First-principles data

formula; symmetry; case; method; remark; result
potassium uranate (K₂UO₄); I4/mmm; Ta_{U} center, growth conditions most conducive to defect formation; r2SCAN with HSE06 band edges; -; "charge-state +1 formation energy (E_F at the VB maximum) 0.09 eV; charge-state 0 formation energy (E_F at the VB maximum) 1.34 eV; charge-state -1 formation energy (E_F at the VB maximum) 2.88 eV"
Ba₄O₁₉Sb₆; I23; Cl_{O} center, under growth conditions most conducive to the defect, on the 2a site at (0, 0, 0); r2SCAN with HSE06 band edges; further charges may be stable; charge-state 0 formation energy (E_F at the VB maximum) 0.73 eV
Mg4Nb2O9; P-3c1; Cl on O's site, site 12g at 0.03 0.35 0.92, in the growth that favours it most; r2SCAN with HSE06 band edges; -; charge-state +1 formation energy (E_F at the VB maximum) -1.75 eV
B₆Ba₇O₁₈Zr; R3̄; Ba_{Zr} center, growth conditions most conducive to defect formation; r2SCAN with HSE06 band edges; further charges may be stable; charge-state -1 formation energy (E_F at the VB maximum) 2.76 eV
Ga27As26N; P1; C on N's site, in the growth that favours it most; r2SCAN with HSE06 band edges; -; "charge-state 0 formation energy (E_F at the VB maximum) 0.48 eV; charge-state -1 formation energy (E_F at the VB maximum) 0.50 eV"
BiSb₃Te₆; R3̄m; Biᵢ center, growth conditions most conducive to defect formation; r2SCAN+rVV10 with HSE06 band edges; further charges may be stable; charge-state +1 formation energy (E_F at the VB maximum) 2.20 eV
ilmenite O₃SnTi; -; Nb_{Ti} center, growth conditions most conducive to defect formation; r2SCAN+rVV10 with HSE06 band edges; -; "charge-state +1 formation energy (E_F at the VB maximum) -0.36 eV; charge-state 0 formation energy (E_F at the VB maximum) 0.84 eV; charge-state -1 formation energy (E_F at the VB maximum) 2.29 eV"
K2CdO2; Pbcn; K on Cd's site, in the growth that favours it most; r2SCAN with HSE06 band edges; further charges may be stable; charge-state 0 formation energy (E_F at the VB maximum) 0.89 eV
zirconium tetrafluoride (ZrF₄); P2₁/c; Hf_{Zr} center, growth conditions most conducive to defect formation; r2SCAN with HSE06 band edges; -; charge-state 0 formation energy (E_F at the VB maximum) -0.03 eV
β-aluminum fluoride; -; Ti_{Al} center, 8d site (0.25, 0.25, 0), growth conditions most favorable to the defect; r2SCAN with HSE06 band edges; -; "charge-state +1 formation energy (E_F at the VB maximum) -4.86 eV; charge-state 0 formation energy (E_F at the VB maximum) 0.41 eV; charge-state -1 formation energy (E_F at the VB maximum) 9.19 eV"
S₂Sr₃Te; Immm; Teᵢ center, growth conditions most conducive to defect formation; r2SCAN+rVV10 with HSE06 band edges; -; "charge-state 0 formation energy (E_F at the VB maximum) 2.24 eV; charge-state -2 formation energy (E_F at the VB maximum) 6.51 eV"
CaMg₃N₄Si; I4₁/a; Mn_{Mg} center, 16f position, fractional coordinates 0.02, 0.09, 0.06, synthesis conditions most favouring the defect; r2SCAN with HSE06 band edges; -; "charge-state +1 formation energy (E_F at the VB maximum) -1.04 eV; charge-state 0 formation energy (E_F at the VB maximum) 0.53 eV"
O₁₂Tm₆U; R3̄; C_{O} center, 18f position, fractional coordinates 0.03, 0.2, 0.89, synthesis conditions most favouring the defect; r2SCAN with HSE06 band edges; further charges may be stable; charge-state +2 formation energy (E_F at the VB maximum) 0.35 eV
Cd₂HgTe₃; Cmc2₁; Mn_{Cd} center, growth conditions most conducive to defect formation; r2SCAN+rVV10 with HSE06 band edges; -; charge-state 0 formation energy (E_F at the VB maximum) 0.06 eV
BaGeO₆Te; P312; Te_{Ge} center, growth conditions most conducive to defect formation; r2SCAN with HSE06 band edges; further charges may be stable; "charge-state +2 formation energy (E_F at the VB maximum) -4.61 eV; charge-state +1 formation energy (E_F at the VB maximum) -1.40 eV; charge-state 0 formation energy (E_F at the VB maximum) 1.67 eV"
GeHf₃O₈; I4̄2m; vanadium substitutional on hafnium, 4d site at (0, 0.5, 0.25), at the chemical potential limit giving the lowest defect formation energy; r2SCAN with HSE06 band edges; -; "charge-state +1 formation energy (E_F at the VB maximum) -2.19 eV; charge-state 0 formation energy (E_F at the VB maximum) 0.41 eV; charge-state -1 formation energy (E_F at the VB maximum) 3.60 eV; charge-state -2 formation energy (E_F at the VB maximum) 8.63 eV; charge-state -3 formation energy (E_F at the VB maximum) 14.50 eV"